DFT results

compound  space group  case  functional  remark  result
BaPtSi3  I4mm  r2SCAN structure  LAK + Boltzmann transport with a constant mean free path  not checked against measurements  orbital magnetoresistance with the field perpendicular to the current (three-axis average, field × mean free path = 100 T nm) 1.2 %; orbital magnetoresistance with the field perpendicular to the current (three-axis average, field × mean free path = 1000 T nm) 34 %; longitudinal orbital magnetoresistance Δρ/ρ at Bℓ = 100 T nm, averaged over three axes 0.57 %; longitudinal orbital magnetoresistance Δρ/ρ at Bℓ = 1000 T nm, averaged over three axes 14 %
amorphous indium gallium zinc oxide with an atomic ratio of In:Ga:Zn = 3:2:1  -  O atom (neighbours Ga at 1.83 Å (which has 4 O), In at 2.12 Å (4 O), In at 2.18 Å (6 O); 4.22 Å from the defect) at an O vacancy holding one H (charge 0; as H on metal; the missing O was bonded to 1 In, 1 Ga and 1 Zn; nearest metals Zn at 1.9 Å, Ga at 1.9 Å, In at 2.2 Å, Ga at 3.3 Å and Ga at 3.8 Å)  r2SCAN  not checked against measurements; a learned potential made the glass; this form is never the stable one in HSE06  ¹⁷O a$_{iso}$ -81.0 MHz; principal value of A(¹⁷O) with the smallest magnitude -66.0 MHz; intermediate-magnitude principal component of the oxygen-17 hyperfine interaction -67.0 MHz; ¹⁷O HFC tensor principal value of greatest magnitude -111 MHz
the reaction cyclo[CH(SiCl)CHCHCHCH]* → cyclo[CH(Si)CHCHCHCH]* + Cl* on Si-terminated C54-TiSi2(111)  -  -  rev-vdW-DF2  not checked against measurements  reaction energy with each species adsorbed separately 0.13 eV
C (carbon)  Fd$\bar{3}$m, No. 227  Cu$_{C}$, energetically preferred configuration in each charge state  HSE06  -  lowest principal value of the force dipole tensor at defect charge q = -2, Fermi level at the top of the valence band (positive when it dilates the crystal) 20.0 eV; middle eigenvalue of the elastic dipole tensor, charge state -2, E$_F$ at the valence band maximum (positive for lattice expansion) 32.6 eV; maximum eigenvalue of the elastic dipole tensor P$_{ij}$ for q = -2 and E$_F$ = E$_{VBM}$ (positive = expansive) 32.6 eV